| Compound | Space group | Case | Method | Surface energy [J/m²] |
|---|---|---|---|---|
| Rh2BiSb | P-6m2 | (20-21) surface | r2SCAN+rVV10 | 1.3 |
| ZnGaAsS | Pmn21 | (010) surface | r2SCAN | 0.5 |
| (10$\bar{1}$1) ZrNb$_2$Fe$_9$ surface | P3m1, no. 156 | - | r2SCAN | 2.6 |
| (0001) V$_4$Al$_2$CN surface | P$\bar{3}$m1, no. 164 | - | r2SCAN | 2.6 |